Simulation summary

r²SCAN+rVV10 run on Q³ α-cristobalite SiO2(101) surface (4.9 SiOH nm⁻²), band of the antisymmetric deformation of CH3 bonded to N (11 modes per cell) at the reacting site after the step Hf-O-H* + Zr(NMe2)4 → Hf-O-Zr(NMe2)3* + HNMe2 (earlier: HfCl4 binds at O-H and loses Cl as HCl, then H2O replaces the grafted group's Cl with OH, releasing HCl (three times)), A_cell = 1.6 nm² (remark: such values missed their lab check in r2SCAN+rVV10; the product may have lower forms) finished: intensity-weighted harmonic frequency ΣI_iω_i/ΣI_i = 1481 cm⁻¹, harmonic frequency of the deuterated isotopologue (D replacing H) = 1064 cm⁻¹